DFT results

compound & functional & depth of the first electron [eV] & relaxation energy of the first electron [eV] & correlation energy U [eV] \\
\hline
Al–vacancy complex in HfO2 with the vacancy on an adjacent fourfold site at Δμ(O) = −2 eV & VASP (PBEsol, Makov-Payne) & 1.10 & 1.21 & 0.179 \\